DFT results

Calculations on C₉H₁₂Br₂CuN₄O₃ (P1̄) with r2SCAN+rVV10 yield a ΔE_hull of 213 meV/atom, an energy of cohesion of 4.58 eV atom⁻¹ and a theoretical density of 2.32 g/cm³.

Calculations on ordered Mg₀.₂₅Zn₀.₇₅Ag (Pmm2) with r2SCAN meta-GGA yield a free-carrier plasma frequency of 7.73 eV, a √⟨v_F²⟩ of 12.2 ×10⁵ m/s, a ρ·λ of 10.4 ×10⁻¹⁶ Ω m², a min. plasma freq. of 7.30 eV, a maximum plasma frequency of 8.24 eV and a best-axis ρλ of 9.66 ×10⁻¹⁶ Ω m².